Relaxed structures from a DFT study of Mg on C's site next to N on C's site in C (Fd-3m)

They can include metastable forms, forms that only their symmetry keeps from distorting, and reference structures, such as a clean host or a free molecule. Many lattices were held, and may come from another functional. Learned potentials proposed many of the starting structures, and made any amorphous part.

A supercell with the defect (214 C, 1 Mg and 1 N atoms, net moment 1 μB), relaxed in HSE06:
216
Lattice="0 0 10.6793 0 -10.6793 0 10.6793 0 0" pbc="T T T"
C 0.443 -10.234 0.443
C 4 -10.237 0.448
C 2.225 -8.454 0.444
C 4.002 -6.674 0.448
C 2.23 -4.891 0.448
C 5.784 -4.895 0.444
C 0.448 -3.109 0.448
C 4.004 -3.115 0.446
C 7.562 -3.111 0.448
C 2.224 -1.335 0.445
C 5.78 -1.34 0.449
C 9.343 -1.336 0.447
C 7.567 -10.271 0.482
C 5.753 -8.452 0.478
C 9.337 -8.459 0.455
C 0.473 -6.672 0.475
C 7.56 -6.679 0.454
C 9.344 -4.861 0.478
C 6.668 -9.351 1.348
C 3.112 -9.347 1.336
C 10.233 -9.346 1.337
C 1.347 -7.565 1.347
C 8.452 -7.565 1.34
C 3.116 -5.783 1.336
C 6.673 -5.784 1.337
C 10.238 -5.779 1.347
C 1.336 -4.003 1.336
C 4.894 -4.005 1.334
C 3.115 -2.225 1.335
C 6.671 -2.226 1.338
C 10.236 -2.223 1.336
C 1.335 -0.445 1.333
C 4.893 -0.446 1.337
C 4.877 -7.567 1.352
C 8.453 -3.989 1.35
C 8.451 -0.464 1.354
C 2.225 -10.236 2.223
C 5.781 -10.237 2.231
C 9.344 -10.24 2.228
C 0.448 -8.456 2.227
C 3.996 -8.454 2.233
C 7.561 -8.457 2.23
C 2.23 -6.674 2.23
C 5.78 -6.674 2.229
C 9.345 -6.674 2.229
C 0.448 -4.891 2.23
C 4.005 -4.894 2.224
C 7.562 -4.891 2.228
C 2.226 -3.114 2.225
C 5.783 -3.115 2.224
C 9.344 -3.108 2.231
C 0.446 -1.335 2.223
C 4.004 -1.335 2.225
C 7.564 -1.343 2.234
C 1.338 -9.347 3.112
C 4.893 -9.346 3.118
C 8.454 -9.346 3.115
C 3.113 -7.565 3.115
C 6.673 -7.564 3.116
C 10.236 -7.565 3.114
C 1.337 -5.783 3.116
C 4.891 -5.782 3.113
C 8.454 -5.783 3.115
C 3.115 -4.004 3.114
C 6.671 -4.001 3.113
C 10.236 -4.004 3.116
C 1.336 -2.226 3.114
C 4.894 -2.224 3.115
C 8.453 -2.224 3.115
C 3.116 -0.446 3.114
C 6.672 -0.447 3.118
C 10.237 -0.448 3.112
C 0.451 -10.24 3.997
C 4.007 -10.235 4.006
C 7.565 -10.237 4.004
C 2.232 -8.456 3.998
C 5.784 -8.453 4.006
C 9.347 -8.457 3.999
C 0.448 -6.675 4.001
C 3.998 -6.674 3.998
C 7.562 -6.671 4.001
C 2.224 -4.894 4.005
C 5.781 -4.89 3.999
C 9.343 -4.892 4.003
C 0.446 -3.116 4.004
C 4.004 -3.114 4.004
C 7.564 -3.105 3.996
C 2.227 -1.336 4.003
C 5.784 -1.333 4.006
C 9.346 -1.341 3.998
C 10.243 -9.352 4.878
C 3.119 -9.346 4.892
C 6.68 -9.344 4.899
C 1.351 -7.567 4.878
C 4.881 -7.561 4.881
C 8.455 -7.564 4.888
C 3.113 -5.782 4.892
C 6.669 -5.776 4.883
C 10.235 -5.788 4.895
C 1.335 -4.006 4.894
C 4.893 -4.002 4.893
C 8.451 -3.985 4.875
C 3.116 -2.225 4.893
C 6.672 -2.222 4.892
C 10.237 -2.227 4.891
C 8.456 -0.46 4.88
C 1.339 -0.448 4.891
C 4.897 -0.444 4.896
C 0.479 -8.46 5.749
C 7.567 -4.857 5.747
C 9.35 -10.267 5.752
C 2.234 -10.239 5.779
C 5.788 -10.231 5.788
C 4.006 -8.454 5.782
C 7.575 -8.444 5.786
C 2.228 -6.676 5.781
C 5.759 -6.675 5.756
C 9.335 -6.68 5.781
C 0.443 -4.897 5.785
C 4 -4.892 5.782
C 2.225 -3.116 5.783
C 5.781 -3.108 5.781
C 9.344 -3.111 5.779
C 0.451 -1.342 5.779
C 4.007 -1.334 5.784
C 7.565 -1.336 5.782
C 8.491 -9.382 6.637
C 10.273 -7.602 6.631
C 8.425 -5.743 6.636
C 1.352 -9.353 6.666
C 4.899 -9.341 6.678
C 3.117 -7.564 6.673
C 6.652 -7.536 6.651
C 1.332 -5.789 6.672
C 4.885 -5.778 6.67
C 3.112 -4.003 6.672
C 6.668 -3.991 6.667
C 10.233 -4.002 6.673
C 1.338 -2.227 6.671
C 4.893 -2.221 6.672
C 8.454 -2.225 6.672
C 10.243 -0.461 6.666
C 3.119 -0.447 6.672
C 6.68 -0.44 6.674
N 9.522 -8.627 7.392
C 7.419 -6.501 7.409
C 0.479 -10.27 7.558
C 4.006 -10.236 7.565
C 7.575 -10.233 7.575
C 2.232 -8.457 7.561
C 5.787 -8.448 7.57
C 0.445 -6.688 7.568
C 4.004 -6.673 7.563
C 2.225 -4.895 7.564
C 5.753 -4.861 7.567
C 9.337 -4.884 7.559
C 0.448 -3.113 7.562
C 3.996 -3.106 7.564
C 7.561 -3.11 7.562
C 2.232 -1.341 7.563
C 5.784 -1.334 7.566
C 9.347 -1.34 7.562
C 10.273 -9.387 8.416
Mg 8.494 -7.578 8.441
C 6.644 -5.749 8.429
C 6.652 -9.367 8.483
C 3.117 -9.346 8.454
C 1.341 -7.566 8.453
C 4.895 -7.563 8.455
C 3.115 -5.784 8.454
C 10.253 -5.757 8.462
C 1.347 -3.992 8.453
C 4.877 -3.987 8.451
C 8.452 -3.999 8.454
C 3.113 -2.225 8.454
C 6.673 -2.223 8.454
C 10.236 -2.226 8.454
C 1.351 -0.461 8.452
C 4.881 -0.459 8.458
C 8.455 -0.451 8.455
C 5.758 -10.262 9.344
C 2.228 -10.238 9.343
C 9.335 -10.237 9.339
C 0.445 -8.45 9.33
C 4.004 -8.455 9.346
C 2.229 -6.673 9.345
C 5.784 -6.677 9.342
C 0.473 -4.864 9.347
C 4.002 -4.891 9.344
C 7.56 -4.885 9.339
C 2.23 -3.109 9.344
C 5.779 -3.111 9.344
C 9.345 -3.11 9.345
C 0.448 -1.338 9.343
C 3.998 -1.341 9.344
C 7.562 -1.338 9.347
C 7.419 -8.609 9.517
C 9.527 -6.476 9.543
C 1.332 -9.347 10.229
C 4.885 -9.349 10.241
C 3.115 -7.565 10.235
C 1.345 -5.78 10.239
C 4.895 -5.786 10.233
C 3.116 -4.003 10.235
C 6.673 -4.002 10.234
C 10.238 -3.992 10.24
C 1.337 -2.224 10.235
C 4.891 -2.226 10.236
C 8.454 -2.224 10.236
C 6.669 -0.457 10.242
C 3.113 -0.447 10.236
C 10.235 -0.444 10.23
C 8.425 -9.382 10.276
C 6.644 -7.589 10.269
C 10.253 -7.557 10.261
C 8.458 -5.753 10.265
